Calculated properties

- La4RhPt (P21/m): DFT (r2SCAN) per-atom electron population of the occupied La(5d) states 2.2, occupied La 5d band center relative to the Fermi level -1.74 eV, per-atom electron population of the occupied La(4f) states 0.2, occupied La 4f band center relative to the Fermi level -1.91 eV, per-atom electron population of the occupied Rh(4d) states 8.3, occupied Rh 4d band center relative to the Fermi level -2.60 eV